Calculated properties

Task: estimate the r2SCAN+rVV10 with HSE06 band edges result for a Mo$_{3}$Ge(110) (Pm-3n) contact to ScAlO$_{3}$(100) (Pnma) (remark: this method failed a lab check: a barrier's change between two metals on one substrate).
Answer: Schottky barrier Φ$_{n}$ 2.32 eV and Schottky barrier Φ$_{p}$ 4.21 eV

Task: estimate the r2SCAN+rVV10 result for Au(111) (Fm-3m) deposited on Ag$_{2}$ZnSiS$_{4}$(010) (Pc) (remark: this method failed a lab check: work of separation).
Answer: interfacial work of separation 0.877 J m⁻²

Q: What does r2SCAN+rVV10 give for YGe(010) (Cmcm) deposited on Cu$_{2}$O(110) (Pn-3m)?
A: The closest atomic contact across the interface is 1.99 Å and the interface dipole potential step ΔV is -1.10 eV.

Q: What does r2SCAN+rVV10 give for SrIn$_{2}$P$_{2}$ (P6$_{3}$/mmc)?
A: The mass density is 4.83 g/cc, the energy relative to competing phases is -72 meV/atom and the cohesive energy (E$_{coh}$) is 3.65 eV per atom.

Task: estimate the r2SCAN+rVV10 result for Pnma GeS(100) on Cmce LaOS(110).
Answer: interfacial work of separation 0.542 J m⁻², closest atomic contact across the interface 2.45 Å and interface dipole potential step ΔV 0.987 eV

Task: estimate the r2SCAN+rVV10 with HSE06 band edges result for AlInP$_{2}$(112) (P-4m2) [zincblende (110)] with a MgAl$_{2}$O$_{4}$(110) (Fd-3m) overlayer.
Answer: valence band step from AlInP$_{2}$ to MgAl$_{2}$O$_{4}$ -3.30 eV and conduction band step from AlInP$_{2}$ to MgAl$_{2}$O$_{4}$ 1.78 eV

Q: What does r2SCAN+rVV10 give for InGaP$_{2}$(100) (P-4m2) [zincblende (110)] deposited on Mg$_{3}$Sb$_{2}$(0001) (P-3m1)?
A: The interfacial work of separation is 1.05 J m⁻², the closest atomic contact across the interface is 2.48 Å and the interface dipole potential step ΔV is 1.35 eV.

Q: What does r2SCAN+rVV10 give for HoHg(111) (Pm-3m) deposited on Ru(0001) (P6$_{3}$/mmc)?
A: The interfacial work of separation is 3.23 J m⁻², the closest atomic contact across the interface is 2.68 Å and the Φ(HoHg) − Φ(Ru) is -2.21 eV.

Q: What does r2SCAN+rVV10 give for Zn$_{2}$SnO$_{4}$(101) (Imma) [spinel (111)] deposited on CaO$_{2}$H$_{2}$(0001) (P-3m1)?
A: The interfacial work of separation is 0.970 J m⁻², the closest atomic contact across the interface is 1.67 Å and the interface dipole potential step ΔV is 3.15 eV.

Q: What does r2SCAN+rVV10 with HSE06 band edges give for F-43m ZnSe(110) on I23 Bi12SiO20(110)?
A: The valence band step from Bi$_{12}$SiO$_{20}$ to ZnSe is 0.846 eV and the conduction band step from Bi$_{12}$SiO$_{20}$ to ZnSe is -0.183 eV.

Task: estimate the r2SCAN+rVV10 result for ThRh$_{3}$(110) (Pm-3m) deposited on CsBr(110) (Pm-3m).
Answer: closest atomic contact across the interface 2.63 Å and interface dipole potential step ΔV 2.34 eV

Task: estimate the r2SCAN+rVV10 result for Pm-3n Nb3Te(111) on P63/mmc Cr2AlC(0001).
Answer: interfacial work of separation 4.33 J m⁻², closest atomic contact across the interface 2.52 Å and Φ(Nb$_{3}$Te) − Φ(Cr$_{2}$AlC) -1.10 eV

Q: What does r2SCAN+rVV10 give for SiO$_{2}$(10-10) (P3$_{2}$21) deposited on GeSb$_{2}$Te$_{4}$(0001) (R-3m)?
A: The closest atomic contact across the interface is 1.97 Å.

Task: estimate the r2SCAN meta-GGA result for Pr$_{2}$BiO$_{2}$ (I4/mmm).
Answer: mass density 7.52 g/cc, energy relative to competing phases -88 meV/atom and electronic density of states at the Fermi level N(E$_{F}$) 0.14 per eV per atom

Task: estimate the r2SCAN+rVV10 with HSE06 band edges result for a MgPd(100) (Pm-3m) contact to BaTe$_{2}$(112) (I4/mcm) (remark: this method failed a lab check: a barrier's change between two metals on one substrate).
Answer: Schottky barrier Φ$_{n}$ 0.565 eV and Schottky barrier Φ$_{p}$ 0.515 eV

Q: What does r2SCAN+rVV10 give for the WS$_{2}$/GeSe vdW heterojunction?
A: The binding energy between the layers is 19.3 meV/Å^2, the van der Waals gap is 3.32 Å and the potential step due to the interface dipole is 0.00593 eV.

Task: estimate the r2SCAN+rVV10 with HSE06 band edges result for Pm-3m LaMg(100) on C2/c Ba2ZnO3(001) (remark: this method failed a lab check: a barrier's change between two metals on one substrate).
Answer: Schottky barrier Φ$_{n}$ 0.273 eV and Schottky barrier Φ$_{p}$ 4.20 eV

Q: What does r2SCAN+rVV10 give for Pr$_{2}$O$_{3}$(0001) (P-3m1) deposited on TbN(100) (Fm-3m)?
A: The interfacial work of separation is 1.44 J m⁻², the closest atomic contact across the interface is 2.20 Å and the interface dipole potential step ΔV is 0.0291 eV.

Task: estimate the r2SCAN+rVV10 result for AuSn(10-11) (P6$_{3}$/mmc) deposited on Ba$_{2}$OTe(001) (P4/nmm) (remark: this method failed a lab check: work of separation).
Answer: interfacial work of separation 0.760 J m⁻²

Task: estimate the r2SCAN+rVV10 with HSE06 band edges result for a Co$_{2}$Si(100) (Pnma) contact to YCuO$_{2}$(10-10) (P6$_{3}$/mmc) (remark: this method failed a lab check: a barrier's change between two metals on one substrate).
Answer: Schottky barrier Φ$_{n}$ 2.14 eV and Schottky barrier Φ$_{p}$ 1.79 eV

Q: What does r2SCAN+rVV10 with HSE06 band edges give for Ge(100) (Fd-3m) with a Mg$_{2}$SiO$_{4}$(101) (Pnma) overlayer?
A: The valence band step from Ge to Mg$_{2}$SiO$_{4}$ is -3.38 eV and the conduction band step from Ge to Mg$_{2}$SiO$_{4}$ is 2.73 eV.

Q: What does r2SCAN+rVV10 give for Pnma PtSi(100) on R-3 Te4O9(0001)?
A: The closest atomic contact across the interface is 1.62 Å and the interface dipole potential step ΔV is 0.142 eV.

Q: What does r2SCAN+rVV10 with HSE06 band edges give for R3m InSe(0001) on Fm-3m CeO2(111)?
A: The valence band step from CeO$_{2}$ to InSe is 1.24 eV and the conduction band step from CeO$_{2}$ to InSe is -1.11 eV.

Q: What does r2SCAN meta-GGA give for Rh$_{2}$Si (Pnma)?
A: The heat of formation is -0.75 eV per atom.

Task: estimate the r2SCAN+rVV10 result for P2/c GdTaO4(010) on P63/m PrBr3(10-10).
Answer: interfacial work of separation 0.291 J m⁻², closest atomic contact across the interface 2.50 Å and interface dipole potential step ΔV -0.521 eV

Q: What does r2SCAN+rVV10 give for NbTe$_{4}$(100) (P4/mcc) deposited on TaTe$_{4}$(100) (P4/mcc)?
A: The interfacial work of separation is 0.541 J m⁻², the closest atomic contact across the interface is 2.96 Å and the Φ(NbTe$_{4}$) − Φ(TaTe$_{4}$) is -0.0309 eV.

Task: estimate the r2SCAN+rVV10 with HSE06 band edges result for Si(100) (Fd-3m) with a K$_{2}$MgH$_{4}$(001) (I4/mmm) overlayer, coincidence cell 3.
Answer: valence band step from Si to K$_{2}$MgH$_{4}$ -0.909 eV and conduction band step from Si to K$_{2}$MgH$_{4}$ 2.58 eV

Q: What does r2SCAN+rVV10 give for TiAl(101) (P4/mmm) deposited on Sb$_{2}$TeSe$_{2}$(0001) (R3m)?
A: The closest atomic contact across the interface is 2.70 Å.

Task: estimate the r2SCAN+rVV10 result for CoSi$_{2}$(111) (Fm-3m) deposited on BN(110) (F-43m).
Answer: closest atomic contact across the interface 1.83 Å and interface dipole potential step ΔV 0.287 eV

Task: estimate the r2SCAN+rVV10 with HSE06 band edges result for SrZn$_{2}$P$_{2}$(0001) (P-3m1) with a SrWO$_{4}$(101) (I4$_{1}$/a) overlayer.
Answer: valence band step from SrZn$_{2}$P$_{2}$ to SrWO$_{4}$ -3.24 eV and conduction band step from SrZn$_{2}$P$_{2}$ to SrWO$_{4}$ 1.26 eV

Task: estimate the r2SCAN+rVV10 with HSE06 band edges result for Pb$_{2}$OClF(010) (Cmme) with a ZnIn$_{2}$Se$_{4}$(100) (I-4) overlayer.
Answer: valence band step from Pb$_{2}$OClF to ZnIn$_{2}$Se$_{4}$ 0.904 eV and conduction band step from Pb$_{2}$OClF to ZnIn$_{2}$Se$_{4}$ -0.616 eV

Task: estimate the r2SCAN+rVV10 with HSE06 band edges result for Al$_{2}$O$_{3}$(100) (C2/m) with a SrBi$_{2}$Ta$_{2}$O$_{9}$(100) (Cmc2$_{1}$) overlayer.
Answer: valence band step from Al$_{2}$O$_{3}$ to SrBi$_{2}$Ta$_{2}$O$_{9}$ -0.255 eV and conduction band step from Al$_{2}$O$_{3}$ to SrBi$_{2}$Ta$_{2}$O$_{9}$ -3.16 eV